Computed values

| Compound | Case | Method | Remark | C 1s binding energy (referenced to the vacuum level of the adsorbate-free surface, calibrated to one measured line) [eV] |
|---|---|---|---|---|
| a-HfO$_{2}$ (6.7 OH/nm²) | C atom (bonded to 3 H and Si; one of 3 alike) of intact adsorbed SiMe3F, adsorbate coverage of 0.84 per nm² | HSE06 ΔSCF on r2SCAN+rVV10 geometries | its lab check passed, but had no case like this; one small patch, and a learned potential made the glass | 289.35 |
| OH-terminated α-cristobalite SiO$_{2}$(101) bearing 4.9 single Si–OH groups per square nanometer | C atom (in a molecule with no bond to the surface; bonded to 3 H and C; one of 2 alike) of intact adsorbed SiHMe(OEt)2, adsorbate coverage of 0.61 per nm² | PBEsol ΔSCF on r2SCAN+rVV10 geometries | its lab check passed, but had no case like this | 290.52 |